When a vacancy on the germanium sublattice next to antimony replacing germanium in rutile germanium dioxide (charge -2, spin 1/2, about C1 symmetry, nucleus: Sb with 6 O at 1.86 to 2.04 Å, part of the defect, 4.44 Å from the atom with the most spin) is calculated with PBEsol on HSE06 geometries (remark: the isotropic part lacks core polarization; in a test radical the isotropic part was over 25% off the all-electron value), the isotropic part of the ¹²¹Sb hyperfine tensor is -11.1 MHz and the anisotropic HFCC A_dip(¹²¹Sb) (with A∥ = A_iso + 2A_dip) is 0.19 MHz.